{"compound": "wurtzite AlN", "system": "yttrium–vacancy defect pair (YAl–VN), charge -1, spin 1, about Cs symmetry", "method": "DD-PBE0 on HSE06 geometries", "remark": "the ground state is unsure", "net spin on all the Al atoms [electrons]": 1.03, "net spin on all the N atoms [electrons]": 0.48, "net spin on all the Y atoms [electrons]": 0.49}